gaseous TaCl4(dmae)⁺ (doublet, cation of: tetrachloro(2-dimethylaminoethoxo)tantalum) was studied in ωB97X-D3(BJ), where its minimum center–ligand bond length r(Ta–Cl) equals 2.247 Å, its longest centre–ligand distance r_max(Ta–Cl) equals 2.452 Å, its distance between Ta and O equals 1.833 Å, its distance between Ta and N equals 2.409 Å, its minimum bond angle θ(Cl–Ta–Cl) equals 62 ° and its widest angle at tantalum between two Ta–Cl bonds equals 154 °. the reaction CH3C(C)C(CH)(CH3)O* + O* → CH3C(C)C(C)(CH3)O* + OH* on the Ru(0001) surface was studied in harmonic transition-state theory on RPBE//rev-vdW-DF2, where its log10 of the site-normalized forward rate constant in s⁻¹ at unit coverages, 200 °C equals -1.5, its log10 of the site-normalized forward rate constant in s⁻¹ at unit coverages, 300 °C equals 1.1, its log10 of the site-normalized forward rate constant in s⁻¹ at unit coverages, 400 °C equals 2.9 and its log10 kb (s⁻¹ per site, unit coverages) at 300 °C equals 3.5.